Simulation summary

According to PBEsol ΔSCF on r²SCAN+rVV10 geometries, a surface Ti atom (bonded to 7 Si, and to Cl of the adsorbate; 0.1 Å above the adsorbate-free surface's top heavy atom) beside reacted AlMe2Cl (inserted into a surface bond) on TiSi2(001) (Strukturbericht C54, clean surface) (coverage = 0.64/nm2) (remark: its lab check passed, but had no case like this; the thin slab distorts; the surface is metastable, as it has a lower form; other products may be lower) has a XPS chemical shift of Ti 2p3/2 from the substrate component of 0.63 eV.